rock-salt CaO in Fm-3m was studied in HSE06, where its net moment equals 0.00 μB per atom.
Within r2SCAN, CaLaNi17 in R3m is found to have a net moment of 0.50 μB per atom.
Mg8Sn8Sb15F in C2 was studied in HSEsol, where its net moment equals 0.00 μB per atom.
Within OFR2, Fe5Ir3 in Cmmm is found to have a net moment of 0.00 μB per atom.
Within r2SCAN, MnGaAl2 in P42/mnm is found to have a net moment of 0.00 μB per atom.
Within LDA, CaNi2Si in P63/mmc is found to have a net moment of 0.00 μB per atom.
Within r²SCAN+rVV10, HfIn31Sb32 in P-43m (remark: the magnetic order is undecided) is found to have a net moment of 0.01 μB per atom.
Within r2SCAN, HfTa3B4 in Pmm2 is found to have a net moment of 0.00 μB per atom.
Within r2SCAN, NiAl7Ru8O32 in P-1 is found to have a net moment of 0.00 μB per atom.
Within r²SCAN+rVV10, Cs3Na(O2)4 in I-42m is found to have a net moment of 0.00 μB per atom.
alphaII-VO(PO4) was studied in r2SCAN, where its net moment equals 0.00 μB per atom.
Within r2SCAN, ScHf2Ga3 in Imm2 is found to have a net moment of 0.00 μB per atom.
Within PBEsol, HfRh3B in Pm-3m is found to have a net moment of 0.00 μB per atom.
Within r²SCANh, Cu16Zn8TiSn7S32 in Cm is found to have a net moment of 0.00 μB per atom.
NiZnGa4 in I4/mcm was studied in r²SCAN+rVV10, where its net moment equals 0.00 μB per atom.
Within r2SCAN, Bi7GaV24O72 in C2 is found to have a net moment of 0.00 μB per atom.
NaHgPO4 in Cmcm was studied in r2SCAN, where its net moment equals 0.00 μB per atom.
Sc3Zr2Si3 in P63/mcm was studied in r2SCAN, where its net moment equals 0.00 μB per atom.
NbPd15Se32 in P1 was studied in r2SCAN, where its net moment equals 0.00 μB per atom.
Within r²SCANh, Mg28HgCd2ZnO32 in I4/mmm is found to have a net moment of 0.00 μB per atom.
Within r2SCAN, BaZrO3 in I4/mcm is found to have a net moment of 0.00 μB per atom.
Within r²SCAN+rVV10, ordered ZnTe0.875Se0.125 in P-42m is found to have a net moment of 0.00 μB per atom.
Y6N5 in C2/m was studied in r2SCAN, where its net moment equals 0.00 μB per atom.
CaHf4N5 in R-3m was studied in r2SCAN, where its net moment equals 0.00 μB per atom.
Eu3InO in Pm-3m was studied in r2SCAN (remark: the magnetic order is undecided), where its net moment equals 4.25 μB per atom.
Within r2SCAN, Ba24YSc23O60 in Pm is found to have a net moment of 0.00 μB per atom.
Within r2SCAN, RbPt4Ga4 in I4/m is found to have a net moment of 0.00 μB per atom.
Hg2BeTe3 in Cc was studied in r²SCAN+rVV10, where its net moment equals 0.00 μB per atom.
Ca2Pt3Sn5 in Pnma was studied in r2SCAN, where its net moment equals 0.00 μB per atom.
PbSe2 in P-3m1 was studied in vdW-DF3-opt2, where its net moment equals 0.00 μB per atom.
Lu8Y7SbO24 in P-3m1 was studied in r²SCAN0, where its net moment equals 0.00 μB per atom.
Sc2S in R-3m was studied in r2SCAN, where its net moment equals 0.00 μB per atom.